Calculated properties

ordered W0.5Mo0.5Se2 (space group P-6m2, #187), neutral Se_i defect, 24-atom cell / rev-vdW-DF2 / largest displacement of a host atom: 0.337 Å
ordered CdS0.5Te0.5 (space group P3m1, #156), neutral H_i defect, 36-atom cell / LDA / largest displacement of a host atom: 0.977 Å
La5YO9 (space group Cm, #8), neutral Li_i defect, 30-atom cell / GGA-PBEsol / largest displacement of a host atom: 0.236 Å
ZrNb3C4 (space group R-3m), neutral C interstitial, 32-atom cell / GGA-PBE / largest displacement of a host atom: 0.359 Å
ordered Hg0.5Zn0.5Se0.5Te0.5 (space group R3m, #160), neutral Cu_i defect, 28-atom cell / GGA-PBEsol / largest displacement of a host atom: 0.180 Å
β-CuI (space group P6_3mc, #186), neutral H_i defect, 36-atom cell / GGA-PBEsol / largest displacement of a host atom: 0.906 Å
RbBiF6 (space group R-3, #148), neutral F_i defect, under +2% of biaxial strain in the (0001) plane, 24-atom cell / GGA-PBE / largest displacement of a host atom: 0.812 Å
ZnSiN2 (space group P3m1), neutral N vacancy (next to 1 Si), under -0.75% of biaxial strain in the (0001) plane (on the ordered crystal's own axes), 36-atom cell / GGA-PBEsol / largest displacement of a host atom: 0.270 Å
rock-salt YAs, neutral H_i defect, 32-atom cell / GGA-PBEsol / largest displacement of a host atom: 0.092 Å
ordered Ga0.5Al0.5P (space group R3m, #160), neutral O_i defect, 28-atom cell / GGA-PBE / largest displacement of a host atom: 0.447 Å
SrZrPd2Sb2 (space group R3m, #160), neutral Sb_i defect, 24-atom cell / GGA-PBEsol / largest displacement of a host atom: 0.490 Å
CdI2-type PdTe2, neutral O_i defect, 27-atom cell / GGA-PBEsol / largest displacement of a host atom: 0.392 Å
LaGa2 (space group P6/mmm, #191), neutral O_i defect, 24-atom cell / GGA-PBEsol / largest displacement of a host atom: 0.363 Å
calcite-type FeBO3 (space group R-3c), neutral H interstitial, 40-atom cell / GGA-PBE / largest displacement of a host atom: 0.186 Å
ordered Hf1.75Ti0.25CN (space group Pmm2, #25), neutral N_i defect, 32-atom cell / GGA-PBE / largest displacement of a host atom: 0.359 Å
Sr2LaRuO6 (space group R-3), neutral O vacancy, 30-atom cell / GGA-PBEsol (remark: not the ground state) / largest displacement of a host atom: 1.224 Å
ordered Sn0.2Si0.8C (space group R3m, #160), neutral Cu_i defect, 30-atom cell / GGA-PBE / largest displacement of a host atom: 0.135 Å
ordered In0.5Al0.5P0.5As0.5 (space group R3m, #160), neutral Al_i defect, 28-atom cell / GGA-PBE / largest displacement of a host atom: 0.519 Å
zinc-blende InAs (space group F-43m), neutral In interstitial, 32-atom cell / GGA-PBE / largest displacement of a host atom: 0.130 Å
WSeTe (space group Pm, #6), neutral W_i defect, 24-atom cell / rev-vdW-DF2 / largest displacement of a host atom: 0.968 Å
Li3Ga2 (space group R-3m, #166), neutral C_i defect, 35-atom cell / GGA-PBEsol / largest displacement of a host atom: 0.468 Å
HfMoN2 (space group P-6m2, #187), neutral N_i defect, 36-atom cell / GGA-PBEsol / largest displacement of a host atom: 0.661 Å
fcc Ru, neutral O_i defect, 27-atom cell / GGA-PBE / largest displacement of a host atom: 0.147 Å
Cr3Si-type Mo3Al, neutral C_i defect, 32-atom cell / GGA-PBEsol / largest displacement of a host atom: 0.362 Å
Al2Cu (space group P-3m1, #164), neutral H_i defect, under +2% of biaxial strain in the (0001) plane ({111} on the underlying cubic axes), 27-atom cell / GGA-PBEsol / largest displacement of a host atom: 0.160 Å
Ta2Nb2C3 (space group R3m, #160), neutral Ta_i defect, 28-atom cell / GGA-PBEsol / largest displacement of a host atom: 2.183 Å
B2 RuAl, neutral H_i defect, 32-atom cell / r²SCAN / largest displacement of a host atom: 0.113 Å
HfTa4C5 (space group C2/m, #12), neutral N_i defect, 30-atom cell / GGA-PBEsol / largest displacement of a host atom: 0.189 Å
Ga2AlAs2Sb (space group Cm, #8), neutral Ga_i defect, 36-atom cell / GGA-PBE / largest displacement of a host atom: 0.164 Å
Ti2Mo2CN (space group I-4m2, #119), neutral Mo_i defect, 30-atom cell / GGA-PBE / largest displacement of a host atom: 2.432 Å
rock-salt HfN, neutral O_i defect, 32-atom cell / GGA-PBE / largest displacement of a host atom: 0.293 Å
Al6PAs5 (space group Pm, #6), neutral Al_i defect, 24-atom cell / r²SCAN / largest displacement of a host atom: 0.208 Å